DFT results

According to r²SCAN+rVV10, Ca2PtO4 (#74) has a calculated bandgap energy of 1.37 eV.
At the r2SCAN meta-GGA level, half-Heusler YPdSb (-3.6% biaxial strain in the (001) plane, other dimensions held) shows a mean nearest-neighbour distance of 2.780 Å, a smallest first-neighbour distance of palladium of 2.780 Å and a maximum first-shell bond length around palladium of 2.780 Å.
At the MACE-MPA-0 (machine-learned potential) level, Cs2TaOBr3Cl2 (#42) shows a highest Gamma-point phonon wavenumber of the calculated cell of 916.9 cm-1 and an alloy formation enthalpy from the I4mm parent compounds Cs2TaOCl5 and Cs2TaOBr5 of -0.092 meV per atom.
According to r²SCAN+rVV10, Ti3Se2 (#139) (on the lattice of Hf3Se2) (remark: without LO-TO splitting) has a highest phonon wavenumber at q = 0 (without LO–TO splitting) of 336 cm-1.